Calculated properties

Rb2Ni3S4 (rubidium nickel sulfide) (space group No. 69), uniaxial [010] strain of -2.25%, laterally clamped by PET-OMat-S+D3(BJ) (machine-learned potential) → strain energy Es 2.704 meV per atom, axial stress under uniaxial loading (tensile positive) -1.881 GPa
ordered Ge0.625Si0.375 (space group No. 156), (0001) biaxial strain, ε = +2.4% by r2SCAN meta-GGA → strain energy Es 14.69 meV per atom, average in-plane stress (tensile positive) 4.474 GPa
ordered W0.75Mo0.25O3 (space group No. 75), (001) biaxial strain, ε = -0.5% by PET-OMAD-S (machine-learned potential) → strain energy Es 0.302 meV per atom, average in-plane stress (tensile positive) -0.727 GPa
PdNi3Ge2Si2 (space group Pm), -3% uniaxial strain along [100] by PET-OMat-S (machine-learned potential) → strain energy Es 3.415 meV per atom, axial stress under uniaxial loading (tensile positive) -2.533 GPa
HgZnCl4, sheet, +3% uniaxial strain in its plane, at right angles to a shortest lattice vector by MACE-MPA-0+D3(BJ) (machine-learned potential) → strain energy Es 1.822 meV per atom, in-plane uniaxial stress (+ tensile, − compressive) 0.475 N/m
ordered InP0.2As0.8 (space group No. 8), (001) plane strained biaxially by -4.5%, remaining dimensions unchanged by r2SCAN meta-GGA → strain energy Es 54.78 meV per atom, average in-plane stress (tensile positive) -7.644 GPa
alpha-cristobalite germanium dioxide, (001) plane strained biaxially by +2.4%, remaining dimensions unchanged by PBE+D3(BJ) → strain energy Es 2.452 meV per atom, average in-plane stress (tensile positive) 1.154 GPa
Pb6SeTe5 (space group No. 164), uniaxially strained by -2% along [11-20] by SevenNet-l3i5 (machine-learned potential) → strain energy Es 1.764 meV per atom, axial stress under uniaxial loading (tensile positive) -0.812 GPa
K2BiAsSnS6 (space group No. 143), (0001) plane strained biaxially by +3%, remaining dimensions unchanged by PET-OMat-S (machine-learned potential) → strain energy Es 11.68 meV per atom, average in-plane stress (tensile positive) 2.103 GPa
InGaN2 (space group P-4m2), +4.5% uniaxial strain along [001], other dimensions held by DFT-LDA → strain energy Es 18.46 meV per atom, axial stress under uniaxial loading (tensile positive) 9.902 GPa
Pb4SnS2Te3 (space group C2/m), -1% biaxial strain in the (001) plane by DFT-LDA → strain energy Es 2.027 meV per atom, average in-plane stress (tensile positive) -1.141 GPa
Mg2ScGa3O8 (magnesium scandium gallium oxide) (space group No. 8), (001) biaxial strain, ε = -0.75% by DFT (PBE) → strain energy Es 0.894 meV per atom, average in-plane stress (tensile positive) -1.531 GPa